Calculated properties

W₂Ru₃Pt in P1; r2SCAN; atomic volume: 14.6 Å3/atom
Pt₅Cu in C2/m; PBEsol; density of states N(E) averaged over approximately EF ± 0.2 eV: 1.171 states/eV per atom; G_VRH: 82.02 GPa; polycrystalline Young's modulus (Hill): 223.3 GPa; Poisson's ratio (Voigt–Reuss–Hill average): 0.361; polycrystalline longitudinal sound velocity: 4.361 km s⁻¹; S-wave velocity of the polycrystalline material: 2.033 km s⁻¹